Computed values

CoNi₇ [#225], neutral Ni vacancy defect (next to 12 Ni), 32-atom cell, Ni-rich; PBEsol; energy of formation 1.64 eV
V₃Nb₂Cr₂ [#12]; MACE-MPA-0 (machine-learned potential); enthalpy of formation 0.04 eV atom⁻¹
Au2CuZn4 [R-3m], neutral Cu vacancy, 28-atom cell; r²SCAN+SOC (remark: doubtful); DOS near EF (about ±0.4 eV) 0.251 states/eV per atom
WVO₄ [#109], (110) facet, 4.7 Å film; PBEsol (remark: doubtful: the gap is so narrow that the bands may be crossed or inverted); theoretical electronic band gap 0.07 eV
Pd3AuIn [Cmcm], (100) surface, 9.2 Å film; PBEsol; E_surf 1.35 J/m²
NbSnPb [#9]; SG4; enthalpy of formation -0.08 eV atom⁻¹
SnPS₃ [#148], 2D sheet, 3 layers; HSEsol; theoretical minimum vertical band gap 2.453 eV
RbNbS3 [Cmc21], (010) surface, 12.1 Å film; r²SCAN (remark: doubtful: the gap is so narrow that the bands may be crossed or inverted); theoretical minimum vertical band gap 0.042 eV
ordered BiSbS₀.₅Te₂.₅ [#10], 2D sheet, 2 layers; sX-LDA; theoretical minimum vertical band gap 0.696 eV
ordered PdGe₀.₅Si₀.₅ [#99], (110) facet, 14.5 Å film; PBEsol (remark: doubtful); WF 4.74 eV
Nb2S3 [C2/m]; SCAN+rVV10 (remark: doubtful: it includes the strain energy of another functional's geometry); enthalpy of formation -1.30 eV atom⁻¹
ordered AgAlS₀.₅Se₁.₅ [#5], I atom occupying a S lattice site, 1 in 4; optB86b-vdW; theoretical widest band gap in the vicinity of the Fermi level 1.266 eV; theoretical E_LUMO − E_HOMO 0.000 eV